Ge at the coincidence interface of Ru(0001) with N-terminated TiN(111) (one solute atom per 1.01 nm², matched at 16:13 surface cells, rotated by 13.9°, TiN strained by 0.3% and 0.3%) was studied in RPBE (remark: the same calculation in r2SCAN missed its lab check; an idealized interface, with no sites tried inside the TiN), where its Rice-Wang change in the work of separation per solute atom (negative if embrittling) (solute on the TiN fracture surface) equals -1.17 eV. Within RPBE, substitutional Sn on the Cu sublattice at the Σ5 (310)/[001] STGB in θ-CuAl2 (one solute atom per 0.91 nm²) (remark: not checked against measurements) is found to have a Rice-Wang change in the work of separation per solute atom (negative if embrittling) (solute at its most stable site on either fracture surface) of -1.94 eV.